Formula	Space group	System	Functional	Remark	Result
Ti3Fe2Pd	P4/mmm	+3% biaxial strain in the (001) plane, other dimensions held	EAM (force field)	-	energy relative to the unstrained cell 21.94 meV/atom; mean in-plane stress, positive in tension 7.491 GPa
Pt7Ni	Fm-3m, no. 225	-3% uniaxial strain along [111]	MACE-MPA-0 (machine-learned potential)	-	energy relative to the unstrained cell 9.991 meV/atom; uniaxial stress, positive in tension -7.014 GPa
LaAg3Sb2	P-3m1, no. 164	+1.12% shear strain between [1-100] and [11-20]	PBEsol	-	energy relative to the unstrained cell 0.402 meV/atom; shear stress 0.502 GPa
Ba2IrPtIn4	Amm2	+1% uniaxial strain along [010]	r2SCAN	-	energy relative to the unstrained cell 0.571 meV/atom; uniaxial stress, positive in tension 0.624 GPa
In4Te3	Pnnm	-3% biaxial strain in the (100) plane	PBEsol	-	energy relative to the unstrained cell 13.43 meV/atom; mean in-plane stress, positive in tension -2.361 GPa
Hf3Ga2	P4/mbm, no. 127	+3% biaxial strain in the (001) plane	mBEEF	doubtful	energy relative to the unstrained cell 7.312 meV/atom
Ba3Mg3In2Ga	P-62m, no. 189	+3% biaxial strain in the (11-20) plane	HSE03	doubtful	energy relative to the unstrained cell 7.470 meV/atom
SnBiSe3	R-3, no. 148	-1.6% biaxial strain in the (0001) plane	rev-vdW-DF2	-	energy relative to the unstrained cell 3.569 meV/atom; mean in-plane stress, positive in tension -1.213 GPa